Calculated properties

According to DFT-r2SCAN, HgPb5S6 in C2/m ((001) plane strained biaxially by +1.6%) has a mean electron mass of 0.22 electron masses.

At the DFT-PBEsol level, HfAg2BaSe4 in I222 (remark: doubtful) shows a mean electron mass of 0.60 electron masses.

According to BEEF-vdW, GaCrMgO4 in Imma (remark: not the ground state) has a mean electron mass of 0.60 electron masses.

According to DFT-PBEsol, Zn6MgSe5Te2 in R3m ((0001) plane strained biaxially by +0.8%) (remark: doubtful: the gap is so narrow that the bands may be inverted) has a mean electron mass of 0.08 electron masses.

According to DFT-PBEsol, MoCaO4 in I4_1/a (at 16 gigapascals) has a mean electron mass of 3.52 electron masses.

At the MS1 level, Ta2SrCa3O9 in P-3m1 shows a mean electron mass of 0.64 electron masses.

According to rev-vdW-DF2, C2ClNO in P-1 has a mean electron mass of 3.51 electron masses.

According to TM, C10H8N2S in P-1 (at 1.5 gigapascals) has a mean electron mass of 2.43 electron masses.

At the DFT-r2SCAN level, K4Pt2Te3Se in Cm (-0.8% biaxial strain in the (100) plane) (remark: doubtful) shows a mean electron mass of 0.42 electron masses.

At the DFT (LDA) level, C5H5NSe3 in P-1 shows a mean electron mass of 0.79 electron masses.

According to PBEsol+D3(BJ), NaClF in I4/mmm (under biaxial strain of +1.6% in the (110) plane, other dimensions fixed) has a mean electron mass of 1.03 electron masses.

At the mBEEF level, Cs2SiCl5Br in I4mm shows a mean electron mass of 0.67 electron masses.